Computed values

crystal; symmetry; case; method; remark; result
tetragonal Na2CsSbSe4; I-42m; ε = +1.6% along [100], all other strain components zero; PBEsol+D3(BJ); -; mh* (harmonic average over directions) 1.693 m0
monoclinic C5FeO5; C2/c; -2.4% equibiaxial strain in (100); HSE06+D3; doubtful; mh* (harmonic average over directions) 6.259 m0
Al5As3Se3; Pmm2; at 1.5 GPa; DFT (PBEsol); -; mh* (harmonic average over directions) 0.794 m0
monoclinic scandium oxide ScO2; C2/m; -1.2% equibiaxial strain in (001); TASK; doubtful; mh* (harmonic average over directions) 2.379 m0
orthorhombic titanium tungsten oxide TiWO5; Pmc2_1; uniaxial [100] strain of -0.75%; vdW-DF2; doubtful; mh* (harmonic average over directions) 1.829 m0
Rb2MoOCl5; I4mm; +1% biaxial strain in the (110) plane; DFT-LDA; doubtful: the gap is so narrow that the bands may be inverted; mh* (harmonic average over directions) 2.167 m0
Pb3O4; Pbam; +1% biaxial strain in the (001) plane; r2SCAN meta-GGA; -; "mh* (harmonic average over directions) 0.589 m0; strain energy per atom 0.843 meV atom⁻¹; mean in-plane stress σ∥ (positive = tensile) 0.767 GPa"
rhombohedral Zn2Pb2S3Se; R3m; -; r2SCAN meta-GGA; doubtful: the gap is so narrow that the bands may be inverted; mh* (harmonic average over directions) 0.303 m0
triclinic C6H16B2Cl4N2; P-1; +3% equibiaxial strain in (001); r2SCAN+D3(BJ)-ATM; -; mh* (harmonic average over directions) 4.394 m0
tetragonal Mg4CsN2As; P4/mmm; -; r2SCAN meta-GGA; doubtful; mh* (harmonic average over directions) 0.392 m0
orthorhombic SnCl3Br; Pmn2_1; -; r2SCAN meta-GGA; -; mh* (harmonic average over directions) 2.615 m0
SrPbSn2O6; P4/nbm; -; LMBJ; -; mh* (harmonic average over directions) 1.425 m0
trigonal cerium hafnium oxide Ce2HfO6; P-3m1; -; LAK; -; mh* (harmonic average over directions) 1.970 m0
trigonal Mo2W2SSe7; P3m1; +0.5% equibiaxial strain in (0001); GLLB-SC; -; mh* (harmonic average over directions) 1.217 m0
orthorhombic Sc2S2Se; Immm; -; WC; -; mh* (harmonic average over directions) 0.326 m0
rhombohedral AlGa2B2N5; R3m; under 6 GPa pressure; DFT (PBEsol); -; mh* (harmonic average over directions) 0.730 m0